DFT results

| Formula | Space group | Case | Method | Remark | Result |
|---|---|---|---|---|---|
| Li7TaO6 | R3 | +1.2% uniaxial strain along [0001] | HSE06 | - | calculated bandgap energy 6.1 eV |
| tetragonal CuPt2Y | #139 | - | BEEF-vdW | - | E_form -0.8 eV atom⁻¹ |
| orthorhombic Ag3SeF2 | #71 | - | PBEsol | - | bulk elastic modulus 68 GPa |
| rhombohedral PtLa2S | #166 | - | PET-OMat-S (machine-learned potential) | - | E_form -1.6 eV atom⁻¹ |
| rhombohedral ZnK4Sb2 | #166 | under biaxial strain of +1% in the (10-10) plane | vdW-DF-cx | - | elastic strain energy 0.856 meV per atom; average in-plane normal stress (+ tensile, − compressive) 0.319 GPa |
| monoclinic Sn2Si3Ge3 | #6 | - | HSE06 | - | Vickers hardness predicted by an empirical model 7.559 GPa; longitudinal wave velocity of the polycrystalline aggregate 5.481 km/s; v_t (polycrystal) 3.304 km/s; elastic Debye temperature θ_D 374.9 K |
| orthorhombic PbCdCu2S2Te2 | #42 | at 2 GPa | LDA | - | atomic volume 24 A^3/atom |
| hexagonal Cu3Nb | #194 | - | BLYP | doubtful: it includes the strain energy of another functional's geometry | E_form 0.2 eV atom⁻¹ |
| Sc5C | R-3m | - | HSE06 | - | wavenumber of the lowest-lying optical phonon at the Brillouin zone centre (negative if imaginary) 53.35 1/cm |
| trigonal Al3GaSbAs3 | #156 | - | PBEsol | - | E_form -0.3 eV atom⁻¹ |
| monoclinic Co3Ag2Ir | #10 | - | PBEsol | - | bulk elastic modulus 188 GPa |
| MgPb4S5 | R3m | - | PBEsol | - | E_form -0.5 eV atom⁻¹ |